Calculated properties

An O atom (bonded to 1 Ga and 2 Zn at 1.80 to 1.92 Å) in a-InGaZnO4 (cooling rate 3 K/ps) (undefected host, quenched structure no. 2) was studied in r2SCAN with semicore states (remark: such values missed their lab check; a learned potential made the glass), where its C_Q(¹⁷O) equals 3.90 MHz.